DFT results

PdAu2 (R-3m), (11-20) surface, 4.3 Å film; r²SCAN; calculated band gap: 0.00 eV
ordered SnSe1.5Te0.5 (Pmn21, orthorhombic); DFT-LDA; calculated band gap: 0.00 eV
ordered In0.25Ga0.75P0.75As0.25 (R3m, rhombohedral), (11-20) facet, film thickness 7.9 Å; r²SCAN+D4; calculated band gap: 1.47 eV
In1 Rh5 Ta4 (P4/mmm, tetragonal); HSE12s; calculated band gap: 0.00 eV
In3 Sc1 Zr3, (0001) surface slab, approximately 12 Å thick, indexed in the unit cell of the ordered structure; HISS; calculated band gap: 0.00 eV
Cu1 O2 Sr1, (100) surface slab, roughly 9 Å in thickness, outermost Cu sites occupied by Zn; PBEsol+DMFT; calculated band gap: 0.00 eV
Sn3Mg2Se2Te3 (Immm); B1WC; calculated band gap: 0.84 eV
Pt1 Sb1 Se1 (Pmn21, orthorhombic); HSE; calculated band gap: 0.00 eV